First-principles data

A Cl atom (bonded to Si) of intact adsorbed SiHCl3 on hydroxylated anatase TiO2 (001) facet with 4.7 singly coordinated OH groups per nm² (adsorbate coverage of 0.78 per nm²) was studied in r²SCAN+rVV10 (remark: the real surface's full reconstruction is left out), where its Cl–Si bond length equals 2.05 angstrom and its vertical distance above the highest heavy atom of the adsorbate-free surface equals 1.8 angstrom. An antimony–silicon defect pair (Sb_Ge–Si_Ge) in rutile germanium dioxide (P4_2/mnm) (charge +1, atom: Sb with 6 O at 1.95 to 1.96 Å, part of the defect) was studied in HSE06 ΔSCF on r²SCAN geometries (remark: such values missed their lab check, which had only other elements), where its Sb 3d BE shift referenced to the antimony-on-germanium defect with charge +1 equals 0.02 eV. The band of the Al-O stretch of OH bonded to two Al (5 modes per cell) at the reacting site before the step O-H* + O-HfCl3* → (O)2HfCl2* + HCl (earlier: HfCl4 binds at O-H and loses Cl as HCl) on surface-hydroxylated α-Al2O3(0001) with bridge-bonded OH at an areal density of 15.3 nm⁻² (lateral cell size 1.4 nm²) was studied in rev-vdW-DF2 (remark: not checked against measurements; less sure, as it couples to atoms that were held), where its infrared intensity per cell for polarization perpendicular to the surface equals 19 km/mol. Within rev-vdW-DF2, SiH3SiH2SiH2 adsorption on NiSi(111) terminated by both Ni and Si, bearing 1.9 preadsorbed ethylcyclopentadienyl ligands per nm² (simulation cell of 1.54 nm² in the surface plane) is found to have a net QTAIM charge on the adsorbate of -0.10 e, a ΔΦ_ads of 0.21 eV and a highest harmonic vibrational frequency of the adsorbate of 2149 cm⁻¹. the reaction Mo(NH)(PF3)3* → Mo(NH)(PF3)2* + PF3* on Mo/N-terminated β-Mo2N(001) was studied in rev-vdW-DF2 (remark: this method puts whole depositions too far uphill), where its reaction energy at infinite separation of the adsorbed species equals -0.05 eV. The recoil ejection of HfCl from the surface of monoclinic HfO2(-111) with a hydroxylated surface of 2.3 μ1-OH and 2.3 bridging OH per nm², onto which 0.8 HCl per nm² were added (outward normal recoil of the entire HfCl group, E = 14.87 eV (6 Hf-O bonds to the substrate, Hf depth 2.41 Å from the topmost atom), 1.31 nm² lateral cell, 0 K, 1 trajectory, ejected fragment = kicked atoms + ligands carried along − any that split off) was studied in r²SCAN molecular dynamics (remark: may be off, as the trajectory didn't conserve energy well), where its normal-component kinetic energy of the leaving fragment at 176.8 fs equals 1.00 eV, its normal-component kinetic energy of the leaving fragment at 229.3 fs equals 0.95 eV, its normal-component kinetic energy of the leaving fragment at 289.3 fs equals 0.63 eV and its normal-component kinetic energy of the leaving fragment at 361.3 fs equals 0.40 eV. One impact of a neutral 25 eV Ne atom on clean Mo(110) (θi = 0° from the normal, aim point 0.1 Å off the topmost Mo, impact parameter b = 0.10 Å (top Mo) and 1.47 Å (Mo, 2.1 Å deep), T_slab = 0 K, depth = 0 at the topmost host atom, positive downward) was studied in r²SCAN molecular dynamics (remark: one trajectory, not a mean), where its depth coordinate of the projectile at time 28.7 fs equals -2.03 angstrom, its depth coordinate of the projectile at time 34.7 fs equals -2.67 angstrom and its depth coordinate of the projectile at time 40.8 fs equals -3.31 angstrom. Within HSE06 on r²SCAN+rVV10 geometries, wz-AlN:Ca,Hf with 16.7% Ca and 16.7% Hf as percentages of all cation sites (film orientation (0001), -1% biaxial strain, single quasi-random Al32Ca8Hf8N48 supercell, lowest unconstrained path located for switching 48 formula units) (remark: not checked against measurements) is found to have a ferroelectric switching barrier of 37.6 meV per formula unit.